r²SCAN run on nickel substituted for tungsten at the (114)[1-10] symmetrical tilt grain boundary in C11b-structured WSi2, W substitutional site, 2.5 Å off the boundary plane, 1 solute/0.82 nm² (remark: not checked against measurements) finished: segregation energy from a substitutional site in bulk WSi2 (negative if bound) = -0.53 eV
RPBE run on Ru replacing Si at the coincidence heterointerface of the tetragonal polymorph of WSi2, (110) face, and the Ti-terminated (111) face of TiN, A = 0.71 nm² per solute, coincidence lattice of 4:9 surface meshes, azimuthal rotation 0.2°, TiN strained by 1.2% and 0.4% (remark: not checked against measurements; an idealized interface, with no sites tried inside the TiN) finished: segregation energy from a substitutional site in bulk WSi2 (negative if bound) (most stable site) = -2.23 eV